DFT results

Formula; Symmetry; Method; Result
Cs2RbNpBr6; P21/c; r²SCAN+rVV10; formation energy -2.01 eV per atom
Y4CTeSe2; P2/m; r2SCAN; calculated band gap 0.00 eV